At the r²SCAN+rVV10 level, the reaction O-H* + SiMe3(NC4H8) → O-SiMe3* + pyrrolidine (first ligand exchange) on α-cristobalite SiO2(101) with 4.9 single silanols per nm² (1.63 nm² cell) (remark: not checked against measurements) shows an E_ads before reaction (negative = bound) of -1.09 eV, an E(separated products) − E(separated reactants) of -0.86 eV and an energy change from the separated reactants to the separated products, at the energetically preferred site found of -0.95 eV.
According to DD-r²SCAN, the B–vacancy pair (V_C–B_C) in carbon (space group Fd-3m, #227) (in its lowest form at each charge) has a lowest principal value of the elastic dipole tensor for q = -1, EF = E_VBM (positive = expansive) of -8.4 eV, a middle of the three eigenvalues of the elastic dipole P, charge state q = -1, Fermi level pinned at the VBM, P > 0 for expansion of 9.6 eV and a P_max(q = -1, EF = E_VBM), largest eigenvalue of the elastic dipole tensor (positive = expansion) of 9.6 eV.
According to rev-vdW-DF2, an ordered monolayer of the thiol C6H6S (R-SH → RS* + ½ H2, R = phenyl) on clean copper (100) surface (3.94 molecules per nm², 2 per cell) (remark: this kind of calculation missed its lab check; without the metal adatoms that real thiolates bind; such changes were mostly too negative) has an overlayer-induced change in work function ΔW of -1.46 eV.
According to GGA-PBEsol, Ir₃Ge₇ (space group Im-3m, #229) (r2SCAN structure) has a ballistic conductance per unit area across the (001) plane of 0.0877 ×10¹⁵ S/m², a ballistic conductance per unit area across the (110) plane of 0.0851 ×10¹⁵ S/m² and a ballistic conductance per unit area across the (111) plane of 0.0857 ×10¹⁵ S/m².
At the r²SCAN+rVV10 level, the O adatom on free-standing penta-PdS₂ monolayer (remark: not checked against measurements) shows a formation energy for charge state q = 0, with O₂ gas as the source of -1.07 eV.
According to transition-state theory on optB88-vdW//r²SCAN+rVV10, MoCl5 adsorbed on a full inhibitor layer of ethanol (bound by EtOH + OH* → C2H5O* + H2O; 5.9 per nm²) on a-HfO₂ (6.7 OH/nm²) (1.19 nm² cell) (remark: not checked against measurements; one patch of a glass that a learned potential made; with estimated vibrations) has an activation energy for molecular desorption from the Arrhenius equation at 400 °C of 0.77 eV, a base-10 logarithm of the rate constant for desorption of the intact molecule in s⁻¹ at 250 °C of 9.1, a base-10 logarithm of the rate constant for desorption of the intact molecule in s⁻¹ at 400 °C of 10.8 and a base-10 logarithm of the rate constant for desorption of the intact molecule in s⁻¹ at 550 °C of 11.8.
At the TASK level, near-interface Al_Ga plus F in an a-Al₂O₃/a-InGaZnO₄ stack (2.2 Å into the amorphous InGaZnO4 from interface 1) (remark: one site in one model; one charge is only metastable; the glass itself may hold the carrier; an unsure charge correction; the same calculation in HSE06 missed its lab check) shows a defect level (+1/-1) above EV of a-InGaZnO₄ of -0.27 eV and a defect level (0/-1) above EV of a-InGaZnO₄ of -0.64 eV.
At the HSE level, the H-Au pair (Hᵢ–Au_Si) in silicon (charge +1, spin 1/2, about C1 symmetry, nucleus: Si with 4 Si at 2.35 to 2.36 Å, 3.8 Å from the atom with the most spin) (remark: the isotropic part lacks core polarization) shows a ²⁹Si HFC Axx (principal value of smallest magnitude) of -12.4 MHz, a ²⁹Si A-tensor principal component of second-largest magnitude of -12.9 MHz and a largest-magnitude principal value of the ²⁹Si hyperfine tensor of -26.7 MHz.
At the LAK ΔSCF on r²SCAN geometries level, an O atom (neighbours Ga at 1.79 Å (which has 4 O), Zn at 1.90 Å (4 O), In at 2.06 Å (6 O)) in amorphous In-Ga-Zn oxide (In:Ga:Zn = 4:1:1) (defect-free, quenched sample 1) (remark: not checked against measurements; a learned potential made the glass) shows an O 1s core-level shift (CLS) from the mean O binding energy in the pristine film of 0.46 eV.
At the r²SCAN on r²SCAN+rVV10 geometries level, an Al atom (bonded to 3 Cl, and to O of the surface) of intact adsorbed AlCl3 on hydroxylated (0001) surface of α-Al₂O₃ with a bridging OH density of 15.3 nm⁻² (coverage 0.73 per nm²) shows an atoms-in-molecules (AIM) charge on Al in the ground state of 2.41 e, a Bader charge on core-ionised Al, counting the hole's positive charge of 2.65 e and a ΔN_Bader of the adsorbate (core-hole state minus ground state, overestimates charge transfer) of 0.19.
At the RPBE level, the Σ35 (513)[11-2] symmetric tilt grain boundary in rock-salt TiN (remark: not checked against measurements) shows an excess energy of the grain boundary per unit area of 2.135 J/m2.
According to optB88-vdW//rev-vdW-DF2, an atomic Cl adlayer on the Mo/Si-terminated (110) surface of tetragonal MoSi₂ (1.25 nm² cell) (remark: not checked against measurements) has an integral formation energy per adsorbate at 10.4 nm⁻², referred to gaseous Cl₂ of -1.72 eV and an integral formation energy per adsorbate at 11.2 nm⁻², referred to gaseous Cl₂ of -1.60 eV.
According to rev-vdW-DF2, substitutional Pt at the Nb site 0.7 Å below the Si-terminated NbSi₂(10-12) surface (remark: this method missed its lab check on pure metals) has a Pt_Nb defect formation energy with chemical potentials from solid Pt and solid Nb of 0.00 eV and a solute segregation energy (zero at the corresponding site 4.1 Å deep, negative where this site is more stable) of -1.49 eV.
According to r²SCAN, a Zn atom (bonded to 5 O; to 3 O without the defect; 3.73 Å from the defect) at an O vacancy holding one H (charge -1; as H on metal; the missing O was bonded to 1 In and 3 Zn; nearest metals Zn at 1.9 Å, Zn at 2.0 Å, Zn at 2.1 Å, In at 2.1 Å and Zn at 3.0 Å) in amorphous In-Zn oxide (In:Zn = 1:3) (remark: such values missed their lab check; a learned potential made the glass; it may ionize in a larger cell; metals trap two of the electrons, and in HSE06 such forms are almost never as stable as charge +1) has a QCC C_Q for Zn-67 of 16.2 MHz and an asymmetry ηQ of the quadrupole coupling tensor of 0.46.
At the PBEsol + Kubo-Greenwood level, random substitution of silicon by rhodium in rhodium silicide (space group Pnma, #62) (6.0 per 100 lattice sites, or 12% of the Si sites, atoms at rest, averaged over directions) (remark: not checked against measurements; the host has few or slow carriers, so it may be off severalfold; many defects may have changed form on relaxing; a cell changed shape, which a film might not allow) shows a ρ_res of 244 μΩ cm and a concentration-normalised residual resistivity of the defects of 41 μΩ cm per % of sites.
According to scalar-relativistic CCSD(T), a free pair of neutral zinc and gallium atoms (lowest electronic state found, relative to the separate atoms) (remark: not checked against measurements) has a V(r = 2.4 Å) of -0.131 eV.
At the ωB97M-V/C-PCM//B3LYP-D4 level, the wet-etch step in which H₃PO₄ and H₃O⁺ in water jointly break the Si-O bond of the SiO₂ cluster model Si(OSiH₃)₂(OH)-OSiH₃ (3 further explicit waters, etchant at 1 mol/L, its parts already together, an alternative to the lowest path found, associative path) (remark: this method missed its lab check) shows an effective activation Gibbs energy at 25 °C (maximum rise above the lowest preceding minimum, reactants included) of 70.6 kJ mol⁻¹.
According to LAK, CrB-type niobium monoboride (r2SCAN structure, axes c < a < b) has a ballistic conductance per unit area across the (111) plane of 0.502 ×10¹⁵ S/m².
At the scalar-relativistic Hartree-Fock level, a free pair of neutral krypton and lead atoms (lowest electronic state found, spin-unrestricted) (remark: unlike r2SCAN's) shows a net number of unpaired electrons at 0.4 Å of 4.
At the detailed balance with unit sticking on r²SCAN+rVV10//rev-vdW-DF2 level, SiFI₃ adspecies on the Si termination of Mo₃Si(110) (remark: the same calculation in rev-vdW-DF2 missed its lab check on binding energies; some starts fell apart, so it may be short-lived) shows a lg(k_des/s⁻¹) at T = 200 °C of -6.2, a lg(k_des/s⁻¹) at T = 300 °C of -2.1 and a lg(k_des/s⁻¹) at T = 400 °C of 0.7.
At the RPBE//rev-vdW-DF2 level, the reaction Al(N(CH3)2)2(Me-amd)* → Al(N(CH3)2)(Me-amd)* + N(CH3)2* on Al-terminated RuAl(100) (Me-amd: N,N'-dimethylacetamidinate) (remark: this method puts whole depositions too far uphill) shows an energy of reaction with all species adsorbed separately of 0.38 eV.
At the r²SCAN with semicore states level, an O atom (bonded to 2 In and 1 Ga at 1.88 to 2.17 Å) in amorphous InGaZnO4 (defect-free, quenched sample 7) (remark: such values missed their lab check; a learned potential made the glass) shows a nuclear quadrupole coupling constant C_Q of ¹⁷O of 6.48 MHz.
According to rev-vdW-DF2, SiHOC(CH₃)(CHC(CH₃)(O)) adsorbed on the Ru(0001) surface has a d(Si–H) in the adsorbate of 1.50 angstrom.
According to r²SCAN on r²SCAN+rVV10 geometries, 2H-WS2 (P63/mmc) with Ta on 12.5% of the W sites (2.3×10²¹ cm⁻³) (bulk layered crystal, periodic array of neutral dopants, at the undoped r2SCAN+rVV10 lattice, no spin-orbit coupling) (remark: the same calculation in HSE06 missed its lab check) has a hole optical effective mass along c from the rigid bands of the pristine host at equal carrier density of 1.12 mₑ and an optical effective mass in the plane normal to c of the pure host with the Fermi level rigidly shifted to give the same hole density of 0.761 mₑ.